Computed values

bulk 2H-WS2 (space group #194), Sb_i migration, q=0, unpaired electrons: 1 / r²SCAN (remark: r2SCAN's barrier changed by -0.34 eV from the smaller supercell to the larger, so it may not be converged in the cell's size) / energy barrier for migration within the (0 0 1) plane 0.60 eV